Computed values

Task: estimate the transition-state theory on RPBE with r2SCAN+rVV10's prefactor result for a lone Ir ad-atom on Cu(100) (remark: the same calculation in r2SCAN+rVV10 missed its lab check on barriers; the prefactor is assumed, and may be tenfold off).
Answer: rate per path of exchange with a surface atom (25 °C) 290 s⁻¹, rate per path of exchange with a surface atom (100 °C) 30000 s⁻¹, rate per path of exchange with a surface atom (250 °C) 5.9e+06 s⁻¹ and rate per path of exchange with a surface atom (400 °C) 1.1e+08 s⁻¹